monoclinic GeSi3O8 in C2/m, neutral missing silicon atom (site 2 of 2), 36-atom cell | GGA-PBE (remark: doubtful: the moment doesn't fit the electron count, so bands are partly filled on this k-mesh) | total spin moment per cell 3.476 μ_B | maximum local spin moment 0.402 μ_B
vacancy-ordered double perovskite cesium tin(IV) chloride in Fm-3m, neutral missing chlorine atom, 36-atom cell | GGA-PBE | total spin moment per cell 1 μ_B | maximum local spin moment 0.183 μ_B
tetragonal Ca3BN3 in P4/mmm, neutral missing nitrogen atom (5-fold site), 28-atom cell | GGA-PBEsol (remark: doubtful) | total spin moment per cell 1 μ_B
orthorhombic bismuth selenoiodide (BiSeI) in Pnma, neutral missing bismuth atom, 24-atom cell | DFT-LDA (remark: doubtful: the moment doesn't fit the electron count, so bands are partly filled on this k-mesh) | total spin moment per cell 0.564 μ_B | maximum local spin moment 0.193 μ_B
cubic Ba2TiSnO6 in Fm-3m, neutral missing barium atom, 30-atom cell | r2SCAN+D3(BJ) (remark: doubtful) | total spin moment per cell 2 μ_B
trigonal InGa3Se4 in P3m1, bismuth at the selenium position (site 4 of 4), 1 in 16 | LAK (remark: doubtful) | total spin moment per cell 0.333 μ_B | maximum local spin moment 0.057 μ_B
trigonal In2PAs in P3m1, germanium at the indium position (next to 1 As and 3 P), 5.56% Ge | GGA-PBEsol (remark: doubtful) | total spin moment per cell 0.209 μ_B | maximum local spin moment 0.024 μ_B
wurtzite aluminum nitride, neutral nitrogen interstitial, 48-atom cell | r2SCAN meta-GGA | total spin moment per cell 1 μ_B | maximum local spin moment 0.299 μ_B